Calculated properties

## bare (-111) surface of monoclinic HfO2, surface Hf atom (bonded to 6 O, and to F of the adsorbate; 0.8 Å below the adsorbate-free surface's top heavy atom) beside the adsorbed product of the step MoF6 → MoF5* + F*, surface coverage 0.76 nm⁻²
r²SCAN on r²SCAN+rVV10 geometries results
remark: the product may have lower forms
Bader charge of Hf (ground state): 2.66 e
Bader charge of Hf (with the core hole, counting its charge): 2.81 e